DFT results

According to r2SCAN+U, Na2Li2CoTeO6 [C2] has a formation energy from the elements of -1.80 eV atom⁻¹.
At the r2SCAN+rVV10 level, Y6SnSb2Te3 [C2/m] shows an elastic constant C44 of 67.3 GPa, an elastic constant C55 of 32.2 GPa, an elastic constant C66 of 28.3 GPa, an elastic constant C15 of 18.3 GPa, an elastic constant C25 of -9.2 GPa and an elastic constant C35 of -7.3 GPa.
At the DFT (r2SCAN) level, La2N2S [C2/c] shows an elastic constant C44 of 52.5 GPa, an elastic constant C55 of 57.7 GPa, an elastic constant C66 of 63.1 GPa, an elastic constant C15 of 6.3 GPa, an elastic constant C25 of -3.5 GPa and an elastic constant C35 of 23.1 GPa.
At the r2SCAN+rVV10 level, Ba5P5I3 [C2/m] shows a g(E_F) of 0.14 per eV per atom.
According to r2SCAN+U shifted to the HSE06 gap, Ba2MnSnO6 [Fm-3m] has a long-wavelength index of refraction of 2.33, an electronic dielectric constant of 5.45, a real refractive index (589 nm) of 2.54, a direct optical absorption onset E_onset at 1 μm⁻¹ of 2.49 eV, a calculated E_onset − E_g of 0.90 eV and a direct optical absorption onset E_onset at 10 μm⁻¹ of 2.92 eV.
At the DFT (r2SCAN) level, Mg2AgIn [P4/mmm] shows a spectral position of the reflectivity minimum of 620 nm and a reflectance at the dip of 81 %.
According to DFT (r2SCAN), Ca3ScGa4 [P4/mmm] has a formation energy from the elements of -0.52 eV atom⁻¹.
At the DFT (r2SCAN) level, Ba2CaMg9 [R-3m] shows an average volume per atom of 30.3 Å³/atom.
According to DFT (r2SCAN), tetragonal Tl2Ba2CuO6 has a net spin moment of 0.00 Bohr magnetons per atom.
According to r2SCAN+U shifted to the HSE06 gap, Sr4Fe4O11 [Cmmm] has a long-wavelength index of refraction of 2.59, an electronic dielectric constant of 6.70, a real refractive index (589 nm) of 3.81, a long-wavelength birefringence of 0.466, a birefringence at a wavelength of 589 nm of 1.888 and a direct optical absorption onset E_onset at 1 μm⁻¹ of 1.88 eV.
At the DFT (r2SCAN) level, PdSbF6 [Fm-3m] shows a mean Bader effective charge Q_B of Pd of 1.12 e, a mean Bader effective charge Q_B of Sb of 3.15 e and a mean Bader effective charge Q_B of F of -0.71 e.
At the DFT (r2SCAN) level, CuScOTe [P4/nmm] shows a zz component of the Te electric-field-gradient tensor in its principal axis system of 18.8 ×10²¹ V/m² and a η_Q(Te) of 0.00.